[PBEsol] CrTl2AgCl6 (space group C2/m), Cd replacing Tl (CdTl), sublattice concentration 1/8: total magnetization of the cell = 13 Bohr magnetons, largest local magnetic moment (spin contribution) = 2.937 Bohr magnetons